DFT results

## diamond-cubic germanium (Fd3̄m, No. 227), (110) facet, 4.0 Å film, hydrogen-capped
GGA-PBE results
CBM depth below vacuum: 3.15 eV

## indium gallium aluminum arsenide InGaAlAs₃, thin film exposing the (010) face, about 10 Å thick ({100} on the underlying tetragonal axes)
r²SCAN results
ionization potential: 5.24 eV